DFT results

The (100) surface of Hf2Ta3VC6 [C2/m] (14.1 Å film) was studied in PET-OMat-S (machine-learned potential), where its surface energy equals 3.06 J/m2.

Within MS-B86bl, Ta substituting for W (next to 6 Ti and 8 W) in Ti2W5 [R-3m] (2.86% Ta) is found to have a density of states within about 0.4 eV of the Fermi level of 0.858 states/eV per atom.

Within r2SCAN, a neutral Ir vacancy in Sr2Ir3Rh [R-3m] (24-atom cell, from the pure elements) is found to have a defect formation energy of 1.31 eV.

V3W2Mo3 [Immm] was studied in r2SCAN, where its density of states within about 0.2 eV of the Fermi level equals 0.527 states/eV per atom.